Calculated properties

crystal  space group  case  functional  remark  result
Ti4As3  I-43d  -  r²SCAN  metallic, and in good metals electrons carry most of the heat  electronic thermal conductivity κe at 300 K estimated using the Wiedemann-Franz law 6.2 W/mK; ratio of bulk to shear moduli (K/G) 1.82; P-wave velocity VP 6.31 km s⁻¹; transverse wave speed cT 3.55 km s⁻¹; mean acoustic wave velocity 3.95 km s⁻¹; Debye characteristic temperature 466 K; minimum lattice thermal conductivity κ_min 1.2 W/mK
ScRuAl  Pnma  Ru-99 Mossbauer data  r²SCAN  -  δIS (Ru, rel. to Ru metal) 0.04 mm/s; ruthenium nuclear quadrupole coupling e²Qq -0.49 mm/s; electric field gradient Vzz at Ru -6.29 ×10²¹ V/m²; quadrupole asymmetry parameter for ruthenium 0.29
Ta4AlC2As  P-6m2  -  r²SCAN  -  electric field gradient Vzz at As -1.11 ×10²¹ V/m²; quadrupole asymmetry parameter for arsenic 0.00; magnitude of e²qQ/h at the As site 8.38 MHz; highest-frequency As NQR line 4.19 MHz
Na2AgCeCl8  P-1  -  r2SCAN+rVV10  -  atomic volume 26.2 Å³/atom
SrIrZnGa2  P4/mmm  -  r²SCAN  -  logarithmic volume derivative of the magnetic moment 3.11; inverse volume compressibility 84.7 GPa
ordered Sc3Se0.5S1.5  P21/m  -  r²SCAN  -  logarithmic volume derivative of the magnetic moment 2.40; inverse volume compressibility 86.2 GPa
ordered Cs2Sn0.5Si0.5Se3  Cm  -  r2SCAN+rVV10  -  effective mass of holes in the b direction 3.4 m₀; mh* (3° from a) 5.0 m₀; mh at 3° to the (001) plane normal 6.6 m₀
CaZn2TeO6  R3  -  r2SCAN shifted to the HSE06 gap  -  n(0) 1.89; high-frequency relative permittivity 3.57; RI at 589 nm 1.92; long-wavelength birefringence 0.026; birefringence value (Δn) at λ = 589 nm 0.027; Abbe number 40